DFT-PBEsol predicts that MnGaSe₂I in P2/m has a maximum spin magnetic moment on a single atom of 3.955 μ_B.

DFT-r2SCAN predicts that a 2D sheet of germanium(II) sulfide (GeS) (on the lattice of SnS) (remark: doubtful: it relaxed to a cell whose proportions differ from the given one's by over 8%) has a calculated direct gap E_g,dir of 2.304 eV.

PET-MAD-S 1.6 (machine-learned potential) predicts that ScInN₂ in P4/mmm (+1% uniaxial strain along [110]) has a strain-induced change in total energy of 0.934 meV per atom and a σ_uniaxial (tensile > 0) of 2.497 GPa.

B3LYP gives rock salt strontium monoxide a calculated direct gap E_g,dir of 5.329 eV. Measurements on it find a smallest direct gap of 5.79 eV (NaCl type, single crystal, 2 K, direct gap at X point).

PBE+D3(BJ) predicts that a 2D sheet of Ga₄TeSeS₂ (remark: doubtful) has a CBM depth below vacuum of 3.74 eV.

rVV10 predicts that PbSeO3 in P21/m (+1.6% biaxial strain in the (001) plane, other dimensions held) has a strain-induced change in total energy of 3.324 meV per atom and a half-trace of the in-plane stress tensor (compression negative) of 1.892 GPa.

PET-OMat-S+D3(BJ) (machine-learned potential) predicts that HgZnTe₂ in R3m (-1% biaxial strain in the (11-20) plane) has a V/N of 31.3 Å³ per atom.

DFT-PBE gives TaMo in Cmmm (+1.5% biaxial strain in the (100) plane) a DOS within ~0.2 eV of E_F of 0.748 states/eV per atom, an average electron speed at the Fermi level of 6.364 10⁵ m/s, a strain-induced change in total energy of 8.744 meV per atom and a half-trace of the in-plane stress tensor (compression negative) of 5.374 GPa.